| compound | space group | case | functional | remark | result |
|---|---|---|---|---|---|
| perovskite CaTiO3 with 1 Bi for Ca and 1 Li for Ca in 8 formula units | - | lowest arrangement found, stress-free, space group Pm, pseudocubic axes a ≤ b ≤ c | LDA | not checked against measurements; the perovskite cell's tilts and polarity may come from its cation order | mean octahedron–anion–octahedron bond angle 152.1 deg; maximum absolute deviation of the lattice angles α, β, γ from 90° 1.4 deg |
| interstitial O near the interface of amorphous HfO2 on amorphous InGaZn4O7 | - | 4.0 Å into the amorphous InGaZn4O7 from interface 2, bonded to 1 O at charge +2, bonded to 4 Zn at charge -2 | r²SCAN | one site in one model; the glass itself may hold the carrier; the same calculation in HSE06 missed its lab check | Fermi level above the amorphous InGaZn₄O₇ VBM at which charge states 0 and -2 have equal formation energy 0.81 eV |
| amorphous InGaZnO_x (In/Ga/Zn molar ratio 1/3/6) | - | Zn atom (bonded to 4 O; 3.09 Å from the defect) at interstitial H (charge +1; as a hydroxyl; nearest metals Zn at 2.4 Å, Zn at 2.4 Å, Zn at 2.5 Å, In at 2.8 Å and Ga at 2.8 Å) | LAK on r2SCAN geometries | such values missed their lab check; a learned potential made the glass; includes a lasting rearrangement of the glass | ⁶⁷Zn NMR quadrupolar coupling parameter C_Q -16.7 MHz |
| gas-phase conversion of SiH₃CH₃ to SiH₄ via protonolysis by H₂ with release of CH₄ | - | - | CCSD(T)//ωB97X-D3(BJ) | the same calculation in ωB97M-V missed its lab check on activation energies | ΔH‡ (298 K, singlet path, vs. separated reactants) 312.7 kJ/mol |
| CO adsorbed on graphite(0001) | - | coverage 0.77 per nm², intact | r2SCAN+rVV10 | - | smallest interatomic distance between non-bonded adsorbate C and surface C atoms 3.23 Å; largest C-O bond length change, adsorbed minus free molecule 0.001 Å |
| gaseous Cr(CO)4(NH3) | - | name: amminetetracarbonylchromium | ωB97M-V//ωB97X-D3(BJ) | not checked against measurements | vertical electron affinity (VEA) 0.71 eV; AEA 0.93 eV; anion VDE 1.30 eV |
| an O vacancy with added S near the interface of amorphous SiO2 on amorphous InGaZnO4 | - | 6.4 Å into the amorphous InGaZnO4 from interface 1 | HISS | one site in one model; the passivant doesn't stay bonded at the defect; includes a wider rearrangement of the stack; an unsure charge correction; the same calculation in HSE06 missed its lab check | Fermi level above the amorphous InGaZnO₄ VBM at which charge states +6 and +4 have equal formation energy 2.37 eV |
| RuSi | Pm-3m | Zn migration by the vacancy mechanism, on Ru's site, paired with a vacancy of Ru | optB86b-vdW on r2SCAN geometries | not checked against measurements; an upper bound; activation energies built on it missed their lab check | migration barrier in all three dimensions 3.49 eV; maximum saddle-point energy of the dopant-moving jumps, with the lowest dopant–vacancy pair as zero 1.09 eV |